* Ba-Mg-Ag-Al compound Ba2MgAgAl4 (No. 12): DFT (PBEsol) energy of formation -0.14 eV per atom
* Ti-Nb-Mo compound TiNbMo14 (No. 65), neutral niobium on the molybdenum site (site 3 of 6), supercell size: 32 atoms: r2SCAN-L density of states within about 0.4 eV of the Fermi level 0.570 states/eV per atom
* zirconium titanium niobium nitride Zr2Ti3NbN6 (No. 156), bismuth dopant on a zirconium site (site 1 of 2), 1 in every 8 substituted: DFT (r2SCAN) density of states within about 0.4 eV of the Fermi level 0.383 states/eV per atom
* Al2S3 (C2/m), (100) surface, 22.3 Å film: DFT (PBEsol) surface energy 0.27 J/m²
* rubidium cadmium tin telluride Rb2CdSnTe4 (No. 121), neutral cadmium monovacancy, 32-atom simulation cell, with respect to the elemental phases: DFT-LDA (remark: doubtful: it includes the strain energy of another functional's geometry) defect formation energy 2.69 eV
* cesium rubidium telluride CsRbTe (No. 129), neutral tellurium monovacancy, supercell size: 24 atoms: RS-DDH (remark: doubtful) calculated widest gap near the Fermi level 1.822 eV
* Sc-Au-Sn compound Sc4Au3Sn (No. 166): PET-MAD-S 1.6 (machine-learned potential) bulk modulus 89 GPa
* Ca-Mg-Zn compound Ca2Mg4Zn (No. 166), (0001)-oriented surface, 14.8 Å thick film: DFT-LDA work function 4.00 eV
* (100)-oriented Ag2CdSiTe4 surface (No. 121), 15.7 Å thick film: MACE-MPA-0+D3(BJ) (machine-learned potential) surface energy 0.61 J/m²
* ordered Zn0.75Hg0.25S0.75Se0.25 (No. 38): DFT (PBEsol) volume 21.4 Å³ per atom
* Hf2MoN3 (P-6m2), neutral N vacancy (site 2 of 3), 48-atom cell: DFT (r2SCAN) mean outward shift of the defect site's first shell of neighbours -0.013 Å, largest shift of a host atom 0.137 Å
* KV2Br3Cl3 (Cm): hybrid DFT (HSE06) largest spin moment on one atom 2.332 μB
* In5AlAs3PSb2 (Pm): DFT (r2SCAN) energy of formation -0.33 eV per atom
* (010)-oriented Hf4Zr2CN5 surface (No. 12), 14.5 Å thick film: PET-OMat-S (machine-learned potential) surface energy 2.30 J/m²
* barium hafnium nitride BaHf3N4 (No. 194), titanium dopant on a hafnium site (site 2 of 2), 1 in every 18 substituted: DFT (PBEsol) density of states within about 0.4 eV of the Fermi level 0.266 states/eV per atom
* Hf2SnSe5Te (No. 8), 2D sheet, 2-layer-thick film: rVV10 cleavage energy 0.38 J/m²
* cesium thallium antimonide Cs2TlSb (No. 44), tellurium dopant on an antimony site, 1 in every 9 substituted: hybrid DFT (HSE06) (remark: doubtful) calculated widest gap near the Fermi level 0.474 eV, calculated gap between filled and empty levels 0.000 eV
* strontium chromium nitride Sr2CrN3 (No. 2), barium dopant on a strontium site (site 1 of 2), 1 in every 12 substituted: hybrid DFT (HSE06) calculated widest gap near the Fermi level 1.950 eV, calculated gap between filled and empty levels 1.950 eV
* tungsten aluminum selenide WAlSe4 (No. 12): DFT (PBEsol) energy of formation -0.45 eV per atom
* ordered InAs0.4P0.4Sb0.2 (No. 1): DFT-LDA (remark: doubtful: it includes the strain energy of another functional's geometry) energy of mixing from In5As4Sb and In5P4Sb in the I-4 structure 1.191 meV/atom
* Ag8Si (C2/m): DFT (r2SCAN) (remark: doubtful) density of states within about 0.4 eV of the Fermi level 0.254 states/eV per atom
* aluminum vanadium oxide Al2V2O7 (No. 15): mTASK largest spin moment on one atom 1.189 μB
* Ta-Pt compound TaPt (No. 51), aluminum dopant on a platinum site, 1 in every 16 substituted: hybrid DFT (HSE06) (remark: doubtful: it includes the strain energy of another functional's geometry) substitution energy 0.87 eV
* Sb2OS2 (Cmc21), (100) surface, 5.8 Å film: hybrid DFT (HSE06) mean distance to the nearest neighbour 2.178 Å, distance between the film's outermost nuclei 4.309 Å, shortest distance between two atoms 1.913 Å
* ruthenium iridium sulfide Ru3IrS8 (No. 148): DFT (r2SCAN) volume 15.0 Å³ per atom
* potassium magnesium chloride KMgCl3 (No. 127), neutral potassium monovacancy, supercell size: 40 atoms: hybrid DFT (HSE06) calculated widest gap near the Fermi level 5.948 eV, calculated gap between filled and empty levels 0.000 eV
* TlOCl, sheet: DFT (r2SCAN) electron affinity 6.42 eV
* NaCaVO4 (Cmcm), Ti substituting for V, 1 in 4: DFT (PBEsol) net spin moment of the cell 1 μB, largest spin moment on one atom 0.260 μB
* barium indium oxide Ba2In2O5 (No. 15), zinc dopant on an indium site, 1 in every 8 substituted: hybrid DFT (HSE06) substitution energy 1.82 eV
* lanthanum nickel aluminum sulfide La3NiAlS7 (No. 173), arsenic dopant on a sulfur site (site 3 of 3), 1 in every 28 substituted: DFT (PBEsol) (remark: not the ground state) net spin moment of the cell 7 μB, largest spin moment on one atom 1.176 μB
* Pd-In compound Pd3In (No. 221), (311)-oriented surface, 4.8 Å thick film: DFT (PBEsol) surface energy 1.65 J/m²
* (11-20)-oriented CdGaSbTe surface (No. 160), 4.4 Å thick film: hybrid DFT (HSE06) mean distance to the nearest neighbour 2.653 Å, distance between the film's outermost nuclei 2.784 Å, shortest distance between two atoms 2.589 Å